First-principles data

formula & space group & theory & remark & energy of formation [eV/atom] \\
\hline
Sn$_{3}$Au$_{2}$In$_{2}$ & I4/mmm & revTPSS & doubtful: it includes the strain energy of another functional's geometry & -0.09 \\
RhIrMo$_{6}$ & Pm-3 & HSE & - & -0.01 \\
Ni$_{5}$Si & P-62m & r²SCAN & doubtful: it includes the strain energy of another functional's geometry & -0.23 \\
PtAg15 & P-6m2 & r2SCAN+SOC & - & 0.00 \\